We ran r2SCAN on HSE06 geometries on the complex formed by a lithium-for-aluminum substitution and a nitrogen-site vacancy in wurtzite AlN (charge +2, spin 1/2, about Cs symmetry, nucleus: Al with 4 N at 1.87 to 1.88 Å, 1.88 Å from the atom with the most spin) (remark: the isotropic part lacks core polarization) and found that its ²⁷Al isotropic hyperfine coupling constant is -26.1 MHz and its b(²⁷Al) = (A<sub>∥</sub> − A<sub>iso</sub>)/2 is 1.04 MHz.